Calculated properties

At the binary-encounter-Bethe (BEB) theory on G0W0 levels//ωB97X-D3(BJ) level, gaseous TeO3 (name: tellurium trioxide) (remark: not checked against measurements) shows a total electron ionization cross section at 200 eV of 7.06 Å², a total electron ionization cross section at 500 eV of 4.35 Å² and a total electron ionization cross section at 1000 eV of 2.69 Å².

According to binary-encounter-Bethe (BEB) theory on G0W0 levels//ωB97X-D3(BJ), gaseous CrO2F2 (name: difluorodioxochromium) (remark: not checked against measurements) has a total electron ionization cross section at 200 eV of 7.54 Å², a total electron ionization cross section at 500 eV of 5.02 Å² and a total electron ionization cross section at 1000 eV of 3.21 Å².